r2SCAN on HSE06 geometries predicts that an interstitial C atom in β-Si₃N₄ (charge +1, spin 1/2, about C1 symmetry, nucleus: Si with 4 N at 1.70 to 1.73 Å, 2.54 Å from the atom with the most spin) (remark: the isotropic part lacks core polarization) has an isotropic ²⁹Si hyperfine coupling a of -85.2 MHz and an axial ²⁹Si hyperfine coupling b (A∥ = a + 2b) of -5.40 MHz.

r2SCAN on HSE06 geometries predicts that a defect pair of an interstitial H atom and Cl incorporated on the C sublattice in 4H-SiC (4H polytype, charge -1, spin 1/2, on the hexagonal site of C, about C1 symmetry, nucleus: Si with 4 C at 1.88 to 1.89 Å, 2.65 Å from the atom with the most spin) (remark: the isotropic part lacks core polarization) has an isotropic ²⁹Si hyperfine coupling a of -28.4 MHz and an axial ²⁹Si hyperfine coupling b (A∥ = a + 2b) of -1.07 MHz.

HSE06 gives a defect pair of an interstitial C atom and a substitutional C dopant in Si (charge -1, spin 1/2, about C2v symmetry, nucleus: Si with 4 Si at 2.35 to 2.36 Å, 9.24 Å from the atom with the most spin, mean of 4 alike) (remark: rough, as it's sensitive to the k-mesh; the isotropic part lacks core polarization) an isotropic ²⁹Si hyperfine coupling a of -4.42 MHz and an axial ²⁹Si hyperfine coupling b (A∥ = a + 2b) of -0.14 MHz.

r2SCAN on HSE06 geometries gives the Hf vacancy in HfSiO₄ [I4₁/amd, #141] (charge -1, spin 1/2, about C1 symmetry, nucleus: Si with 4 O at 1.58 to 1.66 Å, 3.24 Å from the atom with the most spin) (remark: this charge is never the stable one; the isotropic part lacks core polarization) an isotropic ²⁹Si hyperfine coupling a of 2.56 MHz and an axial ²⁹Si hyperfine coupling b (A∥ = a + 2b) of -0.30 MHz.

DD-PBE0 on HSE06 geometries gives Hf on Si's site next to a vacancy of O in α-quartz SiO2 [P3221] (charge -1, spin 1/2, about C1 symmetry, nucleus: Si with 3 O at 1.68 Å and 1 Hf at 2.62 Å, 2.62 Å from the atom with the most spin) (remark: a lower, rearranged state exists; the isotropic part lacks core polarization) an isotropic ²⁹Si hyperfine coupling a of 84.7 MHz and an axial ²⁹Si hyperfine coupling b (A∥ = a + 2b) of -9.26 MHz.

PBEsol on HSE06 geometries predicts that a silicon–germanium divacancy in zincblende SiGe (an ordered alloy, charge -2, spin 1, about Cs symmetry, nucleus: Si with 3 Ge at 2.41 to 2.51 Å, 4.33 Å from the atom with the most spin, mean of 2 alike) (remark: not a gapped ground state in this method; the isotropic part lacks core polarization) has an isotropic ²⁹Si hyperfine coupling a of -30.5 MHz and an axial ²⁹Si hyperfine coupling b (A∥ = a + 2b) of -2.24 MHz.